At the DLPNO-CCSD(T)/CBS//B3LYP-D4 plus ωB97M-V/SMD solvation level, the scission of the B–O bond in the borosilicate glass model cluster B(OH)2-OSi(OH)3 by aqueous OH⁻ (with 2 extra explicit water molecules and 1 M etchant, via an associative route) (remark: this method missed its lab check; in ωB97M-V/SMD it lies below a neighboring minimum, so is no barrier from that side) shows a relative Gibbs energy of TS2 (2 H transfers, 25 °C, separated reactants = 0) of 10.2 kJ/mol.